Computed values

Calculations on an N atom (bonded to 4 Ga at 1.87 to 1.97 Å; 3.1 Å from the defect's centre; 1.7 Å into the GaN from the interface at the Ga face (0001) of GaN) at an N vacancy with added F (charge +2; 1.3 Å into the GaN from the interface at the Ga face (0001) of GaN) in a stack of GaN(0001) with an overlayer of Al2O3 with r²SCAN ΔSCF on HSE06 geometries (remark: atoms' shifts narrowly missed their lab check; one small model of the interface; the glass has partly ordered) yield a N 1s core-level shift (CLS) referenced to the same atom in the defect-free cell of 0.95 eV.

Calculations on an O atom (bonded to 3 Ga and 1 Zn; 3.49 Å from the defect) at an O vacancy holding one H (charge +1; as H on metal; the missing O was bonded to 1 Ga and 3 Zn; nearest metals Zn at 1.9 Å, Zn at 1.9 Å, Ga at 2.0 Å, Zn at 2.4 Å and Zn at 3.7 Å) in amorphous Ga-Zn-O with Ga:Zn = 1:1 with DFT-r2SCAN (remark: such values missed their lab check; a learned potential made the glass; the sign means little, as η is near 1) yield an oxygen-17 quadrupolar coupling C_Q of -2.65 MHz and an EFG asymmetry parameter η of 0.91.

With ωB97M-V/SMD//B3LYP-D4, we obtain for the first transition state in the aqueous oxidation of the Si-Si bond of Si(OH)3-SiH2CH3 (a cluster model of carbon-doped silicon) by peracetic acid (3 further explicit waters, etchant at 1 mol/L, multistep oxidation; at this point: Si-O forms and H transfer) a Wiberg bond index (WBI) for the Si-Si bond to the departing group of 0.89, a charge of the central Si in Knizia's intrinsic atomic orbital scheme of 1.48 e, an IAO atomic charge on the departing Si atom of 0.55 e and a Wiberg bond index (WBI) for the incipient Si–O bond of 0.26.

Calculations on the reaction ZrI3* + F* + HI(g) → ZrI4* + HF(g) at a top Zr atom (originally bonded to 6 F; already out on the surface, 6.4 Å from its lattice site) on fluorinated monoclinic ZrO2(-111), with 18.0 F per nm² (in a rebuilt form of the surface, 1.33 nm² cell) with ωB97M-V//r²SCAN+rVV10 (remark: not checked against measurements; a state may be metastable; includes a rearrangement of the surface; the surface has many rebuilt forms, and lower ones may exist; the surface is metastable, as it has a lower form) yield an energy change on ligand uptake of 0.48 eV.

Calculations on C replacing N complexed with a N-on-O antisite defect in Si2N2O (space group Cmc2_1) (charge -1, spin 1/2, about C1 symmetry, nucleus: Si with 1 O at 1.63 Å, 2 N at 1.72 to 1.74 Å and 1 C at 1.79 Å, 1.79 Å from the atom with the most spin) with DFT-HSE06 yield a N↑ − N↓ in the atom's Voronoi cell of 0.021 electrons, a spin-up minus spin-down s occupation in the atom's PAW sphere of -0.004 electrons, an integrated p spin density inside the atomic PAW sphere of -0.004 electrons and a d-projected spin magnetization within the atom's PAW sphere of 0.011 electrons.

Calculations on H adatom on Si-terminated IrSi(011) (b < a < c setting) with 4.4 PF3 nm⁻² preadsorbed (periodic surface cell of 1.57 square nanometres) with rev-vdW-DF2 (remark: this method missed its lab check on clean surfaces) yield a formation energy with H2(g) as the reference state of -0.33 eV and a ΔΔE_ads vs. clean surface (positive = weaker binding) of 0.03 eV.

With HSE06 ΔSCF on r²SCAN geometries, we obtain for Na replacing Ca complexed with the F vacancy in fluorite CaF2 (charge 0, atom: F with 1 Na at 2.28 Å and 3 Ca at 2.30 Å, 2.3 Å from the defect) (remark: such values missed their lab check, which had only other elements) a F 1s core-level shift relative to the perfect crystal of -0.42 eV.

Calculations on the Ag monomer at an A step (square microfacet) on Zn(0001) with transition-state theory on RPBE with r²SCAN+rVV10's prefactor (remark: the same calculation in r2SCAN+rVV10 missed its lab check on barriers; only a scale, as the barrier is under 3 kT) yield a rate constant k(25 °C) per path for descent of the step by hopping of 1.4e+12 s⁻¹, a rate constant k(100 °C) per path for descent of the step by hopping of 1.4e+12 s⁻¹, a rate constant k(250 °C) per path for descent of the step by hopping of 1.4e+12 s⁻¹ and a rate constant k(400 °C) per path for descent of the step by hopping of 1.4e+12 s⁻¹.

With DFT-r2SCAN, we obtain for an extra Rh atom in borosilicate glass with four B to 15 Si (charge +1, mean over cells' lowest sites) (remark: this method missed its lab check; the glass is a bond-switching model) a first-neighbour distance of the Rh atom of 2.30 Å.

Calculations on the recoil ejection of MoO4 from the surface of monolayer of MoS2, then modified (S replaced by 2 O: 11.5 per nm²) (kick along the outward normal to the group MoO4 as a whole with ligands that it shared with its neighbours, which has 2 Mo-O and 3 O-Mo bonds to the surface and whose Mo lies 1.85 Å below the highest atom, 1.40 nm² cell at 0 K, one trajectory after a recoil of 24.06 eV, the departing fragment being the kicked atoms with any ligands that hung on them, less any that have broken away) with r²SCAN molecular dynamics yield a height of the departing fragment above its starting position at 85.38 fs of 3.53 Å, a height of the departing fragment above its starting position at 101.88 fs of 4.04 Å, a height of the departing fragment above its starting position at 118.45 fs of 4.50 Å, a height of the departing fragment above its starting position at 141.22 fs of 5.03 Å, a height of the departing fragment above its starting position at 164.05 fs of 5.52 Å and a height of the departing fragment above its starting position at 173.51 fs of 6.14 Å.

With RPBE//rev-vdW-DF2, we obtain for the dissociation of adsorbed AlH(CH3)2 into adsorbed Al(CH3)2 and H on Al/Ir-terminated IrAl(110) with 7.8 preadsorbed Cl atoms per nm² (periodic surface cell of 1.02 square nanometres) (remark: an adsorbed state may be short-lived; it may split as it lands; the saddle has no imaginary mode on a rigid slab; the layer rearranges into a higher form than its reference, and a lower one may exist; the saddle is mainly another motion than the bond's breaking) an activation energy from the adsorbed reactant of 0.23 eV.

Calculations on the gas-phase abstraction MoH2(EtCp)2 + NH2 → MoH(EtCp)2 + NH3 with PBE0-D3(BJ)//ωB97X-D3(BJ) (remark: the same calculation in ωB97M-V missed its lab check on transition metals' reaction enthalpies) yield an enthalpy of reaction at 298 K of -164.1 kJ mol⁻¹.

Calculations on Ni3Al with an amorphous structure (melt-quenched, ferromagnetic initial moments) with LDA on PBEsol geometries (remark: a learned potential made the glass) yield a mean local moment magnitude of 0.00 μ_B and a maximum local moment size of 0.00 μ_B.

With DFT-r2SCAN, we obtain for an O atom (bonded to 3 Ga; 3.56 Å from the defect) at interstitial H (charge -1; as a hydroxyl; nearest metals Ga at 2.4 Å, Ga at 2.5 Å, Ga at 2.5 Å, Ga at 2.7 Å and Ga at 2.8 Å) in amorphous In-Ga oxide (In:Ga = 1:5) (remark: not checked against measurements; a learned potential made the glass; metals trap two of the electrons, and in HSE06 such forms are almost never as stable as charge +1; without the cell's charged background, about 0.2 eV higher per unit of positive charge; with the core hole its sign may differ) an initial-state oxygen 1s core-electron binding energy minus its mean value in the film without defects of -0.33 eV and an O 1s binding energy shift in the initial-state approximation, relative to the same atom without the defect of 0.15 eV.

With r²SCAN on r²SCAN+rVV10 geometries, we obtain for a C atom (bonded to H and 2 C; one of 5 alike) of intact adsorbed aniline on (2×1)-reconstructed Si0.5Ge0.5(100) with each dimer atom capped by a single Cl (areal coverage of 0.82 per square nanometer) (remark: one random arrangement of the alloy) a Bader atomic charge q(C) in the electronic ground state of 0.04 e, a Bader atomic charge q(C) in the core-hole final state, hole charge counted of -1.22 e, a gain in QTAIM electron population of the adsorbate due to the core hole (exaggerates the charge transfer) of 0.13 and a CLS_max − CLS_min for C 1s over like atoms (initial state) of 0.18 eV.

With RPBE, we obtain for defect-free fcc Ir (stretched perpendicular to the (210) plane at 0 K, zero lateral and shear strain, smallest unit cell, which cannot slip, positive values tensile) a tensile stress at 18% strain of 42.5 GPa, a tensile stress at 18.75% strain of 42.4 GPa, a tensile stress at 19.5% strain of 42.4 GPa, a tensile stress at 21% strain of 42.3 GPa, a tensile stress at 24% strain of 42.3 GPa and a tensile stress at 27% strain of 42.3 GPa.